First-principles data

WMo3Se6Te2 (space group Cm) by rVV10 → calculated largest E_g near the Fermi energy 0.736 eV, calculated energy separation between the highest filled and lowest empty states 0.736 eV
CoAlGe (cobalt aluminum germanide) (space group P4/nmm, no. 129), (100) face, 7.8 Å slab by PET-OMat-S (machine-learned potential) → surface energy 1.31 J m⁻²
intermetallic Ta3Pd(100) surface (space group Cmmm, no. 65), 3.4 Å slab by DFT (PBEsol) → electron work function 4.41 eV
NbWO4 (niobium tungsten oxide) (space group I41md, no. 109), (110) face, 9.8 Å slab by r²SCAN+rVV10 → D(E) averaged from about 0.2 eV below to about 0.2 eV above E_F 0.254 states/eV per atom
SrVZnF6 (strontium vanadium zinc fluoride) (space group P312, no. 149) by PBEsol+DMFT → largest persistent d-electron local moment in the paramagnet 2.994 Bohr magnetons, maximum instantaneous local moment of a d shell 3.019 Bohr magnetons
PtSbAs (space group P213) by HSE06 hybrid DFT → calculated minimum direct band gap 0.820 eV, directional harmonic mean hole mass ⟨1/m_h*⟩⁻¹ 0.169 m₀
InBiSe2 (space group R3m), neutral Bi interstitial, 28-atom cell, from the pure elements by r2SCAN meta-GGA → defect formation energy 1.18 eV
intermetallic FeIr2 (space group C2/c, no. 15), neutral interstitial carbon atom, 48-atom supercell by r²SCAN+rVV10 → D(E) averaged from about 0.4 eV below to about 0.4 eV above E_F 0.947 states/eV per atom, total magnetic moment per cell 0.002 Bohr magnetons, largest atomic spin magnetic moment 3.179 Bohr magnetons
intermetallic AuInSn (space group P42/mmc, no. 131) by PET-OMAD-S (machine-learned potential) → stiffness matrix element C44 4.89 GPa, ν_H 0.444
MgZn5O6 (magnesium zinc oxide) (space group C2/m, no. 12) by DFT (PBEsol) → bulk modulus B 182 GPa
MgMnP (space group P4/nmm), (100) surface, 3.7 Å film by HSE06 hybrid DFT (remark: doubtful: it includes the strain energy of another functional's geometry) → surface energy 0.71 J m⁻²
intermetallic Pd2Ni(100) surface (space group I4/mmm, no. 139), 6.8 Å slab by optB88-vdW → magnetization M 0.51 μB/atom
PbSiCSn (space group C2, no. 5) by r2SCAN meta-GGA → D(E) averaged from about 0.4 eV below to about 0.4 eV above E_F 0.178 states/eV per atom
Zn3Mg3S4Se2 (space group Cm, no. 8), antimony substitutional on selenium (next to 2 Mg and 2 Zn), 1 in every 6 substituted by HSE06 hybrid DFT → cell parameter a 14.90 Å, b-axis lattice constant 3.952 Å, c-axis lattice parameter 9.581 Å, avg. dopant–NN distance (4 neighbors) 2.677 Å, change in average atomic volume 1.410 %
intermetallic TiTa3Mn8 (space group P3m1, no. 156) by DFT (PBEsol) → D(E) averaged from about 0.4 eV below to about 0.4 eV above E_F 1.397 states/eV per atom, DOS spin polarization near E_F 0.30 %, largest atomic spin magnetic moment 0.159 Bohr magnetons
ordered MgS0.25Te0.75 (space group Pmn21, no. 31), antimony substitutional on sulfur, 1 in every 4 substituted by r²SCAN+D3(BJ) (remark: doubtful: it includes the strain energy of another functional's geometry) → energy of substitution 3.93 eV